[r2SCAN+rVV10] β-ZrF4(100) surface, reaction Zr(acnac)2* + F* + Hacnac(g) → Zr(acnac)3* + HF(g) (acnac = 4-iminopent-2-en-2-olate) at a top Zr atom (originally bonded to 6 F), simulation cell with a 1.54 nm² cross-section parallel to the surface (remark: not checked against measurements; a state may be metastable; crowded by its periodic images): energy change on ligand uptake = 1.22 eV
[rev-vdW-DF2//r2SCAN+rVV10] fluorinated (-111) surface of monoclinic ZrO2 with 18.0 F atoms per nm², reaction Zr* + F* + Htfac(g) → Zr(tfac)* + HF(g) (tfac = trifluoroacetylacetonate) at a top Zr atom (originally bonded to 6 F; already out on the surface, 6.4 Å from its lattice site), restructured surface, 1.33 nm² supercell (remark: not checked against measurements; the surface has many rebuilt forms, and lower ones may exist; the surface is metastable, as it has a lower form): energy change on ligand uptake = -0.71 eV